| Compound | Symmetry | Theory | Remark | Result |
|---|---|---|---|---|
| tetragonal Ni2Pd3Cu2Ag | P-4m2, No. 115 | r2SCAN | - | volume 13.4 Å³/atom |
| tetragonal CuBeAlWN4 | I-4, No. 82 | r2SCAN | - | shear modulus 92 GPa; Young's modulus 238 GPa |
| ScCrF6 | Fm-3m | r2SCAN+U | - | formation energy -3.65 eV/atom |
| triclinic Mn2WO5 | P-1, No. 2 | r2SCAN+U | the magnetic order is undecided | largest atomic moment 4.25 μB; magnetisation 0.00 T; lead of parallel spins over the best other order -19 meV per magnetic atom |
| orthorhombic WMoO4 | Cmmm, No. 65 | r2SCAN+U | - | density 8.08 g/cm³; energy above competing phases -52 meV/atom |
| cubic triiron silicide(111) surface | Pm-3n, No. 223 | r2SCAN | - | surface energy 2.21 J/m2 |
| trigonal cerium(III) oxide | P-3m1, No. 164 | r2SCAN+U | - | shear modulus 45 GPa; Young's modulus 120 GPa |
| rhombohedral Zr2Nb4Fe7(0001) surface | R-3m, No. 166 | r2SCAN | - | surface energy 2.49 J/m2 |
| orthorhombic lead(II) oxide | Ibam, No. 72 | r2SCAN+rVV10 | - | magnetic moment 0.00 μB/atom |
| triclinic Ba4Zn3Fe2Si3O16 | P1, No. 1 | HSE06 | - | calculated band gap 4.25 eV |
| Mg2NiP2 | I4/mmm | r2SCAN+rVV10 | - | density 3.55 g/cm³; energy above competing phases 191 meV/atom; cohesive energy 3.65 eV/atom; states at Fermi level 0.42 per eV per atom |
| orthorhombic CaRu2O6 | Pnma, No. 62 | r2SCAN | - | largest atomic moment 1.26 μB; magnetisation 0.00 T |